We ran DFT-HSE06 on a Zr atom occupying a C lattice site in 4H-SiC (space group P63mc) (4H polytype, C k site, charge state +1, 1 unpaired electron, Zr relaxed off-site) (remark: from a small supercell, whose images affect the defect strongly) and found that its shortest Zr–C distance among the neighbors of Zr and of its initial site is 2.32 Å, its stretching constant k(Zr–C) for the nearest C among atoms neighboring Zr or its starting site is 9.3 eV/Å², its shortest Zr–Si distance among the neighbors of Zr and of its initial site is 2.34 Å, its stretching constant k(Zr–Si) for the nearest Si among atoms neighboring Zr or its starting site is 13.9 eV/Å², its length of each of the 2nd through 3rd shortest Zr–Si contacts, counting neighbors of Zr and of its unrelaxed position is 2.35 Å and its Zr–Si bond-stretching force constant k (2nd–3rd closest Si among the neighbours of Zr and of its original site) is 16.2 eV/Å².